HSE gives a tungsten-on-hafnium substitution adjacent to the oxygen vacancy (WHf–VO) in monoclinic hafnium dioxide (P21/c) (on the O site with 4 Hf neighbours at a mean 2.20 Å, net spin 2 μB at charge +2 and 1 μB at charge +1, in a metastable form at charge +2) (remark: such values missed their lab check) a structural relaxation energy of the q = +2 state from the atomic positions of the q = +1 state of 1.07 eV, a Huang–Rhys factor in charge state +2, starting from the geometry of charge state +1 of 40, an effective phonon energy ħΩ in charge state +2, along the +2/+1 configuration coordinate of 22 meV, a structural relaxation energy of the q = +1 state from the atomic positions of the q = +2 state of 1.11 eV, a Huang–Rhys factor in charge state +1, starting from the geometry of charge state +2 of 37 and an effective phonon energy ħΩ in charge state +1, along the +2/+1 configuration coordinate of 24 meV.